Computed values

## pyridine adsorbed on Pt(111), with a quarter layer of O in fcc hollows (2×2), coverage 0.94 per nm², reacted: split into C5H4N (on O and Pt) and H (on Pt), 1 C-H bond opened
vdW-DF2 results
remark: not checked against measurements; other products may be lower
reactive adsorption energy relative to the gas-phase molecule (negative = exothermic): -1.28 eV

## freestanding (110)-oriented tetragonal Hf0.5Zr0.5O2 (P42/nmc) thin film with a thickness of 6 cation layers, indexed on a 3.6 × 3.6 × 5.2 Å cell, Hf and Zr in alternate planes, with 2 × (O replaced by NH) on each face per 26 Å² cell
r2SCAN on r2SCAN+rVV10 geometries results
remark: not checked against measurements; the bare film is only metastable; it may have no barrier to the lower form; only metastable
reaction energy relative to the bare film per O replaced by NH, with NH3 consumed and H2O released (negative if favorable): 0.922 eV

## amorphous In-Ga-O with In:Ga = 1:2, O atom (neighbours Ga at 1.85 Å (which has 4 O), Ga at 1.97 Å (4 O), Ga at 2.35 Å (5 O), In at 2.42 Å (6 O); 2.65 Å from the defect) at an O vacancy (charge +1; the missing O was bonded to 1 In and 2 Ga; nearest metals Ga at 2.0 Å, In at 2.0 Å, Ga at 2.5 Å, Ga at 3.0 Å and Ga at 3.4 Å)
DFT-r2SCAN results
remark: not checked against measurements; a learned potential made the glass; this form is never the stable one in HSE06
¹⁷O isotropic hyperfine coupling constant: -39.6 MHz
¹⁷O hyperfine principal value (smallest in magnitude): -30.9 MHz
¹⁷O hyperfine tensor eigenvalue of second-largest magnitude: -31.2 MHz
principal ¹⁷O hyperfine coupling constant of largest magnitude: -56.8 MHz

## tetragonal ordered AlSb0.5As0.5 (space group P-4m2), substitutional titanium impurity at the aluminum site, an ordered alloy
r2SCAN+rVV10 with HSE06 band edges results
remark: a charge may not be stable; this method missed its lab check
minimum stable charge q_min: -1 e

## zinc telluride ZnTe, substitutional germanium impurity at the zinc site, neutral
r2SCAN + T-matrix results
remark: not checked against measurements
lowest resonance frequency in phonon scattering from the phase shifts, including broad resonances: 0.98 THz

## molybdite (MoO3), interstitial aluminum
r2SCAN+rVV10 results
remark: this charge state isn't settled
aluminum Bader net charge at a total defect charge of +3: 2.60 e
aluminum Bader net charge at a total defect charge of +1: 2.58 e

## amorphous In-Zn-O with In:Zn = 5:1, O atom (bonded to 2 In and 2 Zn; 3.10 Å from the defect) at an O vacancy holding two H (charge 0; as two H on metals; the missing O was bonded to 2 In and 1 Zn; nearest metals Zn at 2.0 Å, In at 2.2 Å, In at 2.5 Å, Zn at 2.7 Å and In at 3.5 Å)
DFT-r2SCAN results
remark: such values missed their lab check; a learned potential made the glass; includes a lasting rearrangement of the glass
nuclear quadrupole coupling constant C_Q of ¹⁷O: -3.73 MHz
EFG asymmetry parameter η: 0.62

## a-Al2O3 with OH coverage of 7.2 nm⁻², C atom (in a molecule with no bond to the surface; bonded to 2 F and C; one of 2 alike) of intact adsorbed hexafluorobutadiene, coverage 0.90 per nm²
HSE06 ΔSCF on r2SCAN+rVV10 geometries results
remark: not checked against measurements; one small patch, and a learned potential made the glass; the surface is metastable, as it has a lower form
C 1s core-level shift (CLS) from the line of C with bonds to 2 F and to C in gas-phase C4F6: -0.91 eV

## polar o-phase (Pca21) HfO2 (100) film with 6 layers of metal ions and vacuum on both sides, polar axis c, with 2 NH3 taken up on each face per 25 Å² cell
r2SCAN+rVV10 results
remark: not checked against measurements; the lowest empty level may be a vacuum state; it may have no barrier to the lower form; sensitive to the arrangement of H; only metastable; the k-mesh can miss a band edge
E_ea averaged over the two sides: 0.47 eV
theoretical VBM–CBM gap (counting any surface states): 3.91 eV

## cubic niobium carbide NbC (space group Fm-3m), zirconium diffusion via vacancies, on Nb's site, paired with a vacancy of Nb
PBEsol on r2SCAN geometries results
remark: the same calculation in r2SCAN missed its lab check; the ideal crystal is unstable in this method
Q at fixed vacancy concentration: 5.33 eV

## Si(111):Br with one Br per top Si, etch step F(g) → F (on the site's own Si), with none of the surface's bonds parted (the first reaction of F• near the Si-Si back bond of (*Si)3SiBr), 1.15 nm² cell
RPBE//r2SCAN+rVV10 results
remark: not checked against measurements; its electronic state is in doubt
reaction energy from the separated reactants to the product: -2.25 eV

## the reaction Al(N(CH3)2)3* → Al(N(CH3)2)2* + N(CH3)2* on Al-terminated θ-CuAl2(001) precovered with 6.6 I per nm², 1.83 nm² cell
rev-vdW-DF2 results
remark: this method missed its lab check on clean surfaces' barriers; the surface itself rearranges; only an estimate, as no saddle converged; further bonds break past the saddle
energy barrier for the surface reaction from the adsorbed initial state: 4.00 eV
E_TS relative to the gas-phase reactant: 3.26 eV